Calculated properties

Compound  Symmetry  Method  Cell volume per atom [Å^3/atom]
Ba$_2$CoZnSe$_6$  Fm-3m, no. 225  SOGGA11  24.1
TiNi$_6$Si  P4/mmm, no. 123  rMS-RPBEl  11.0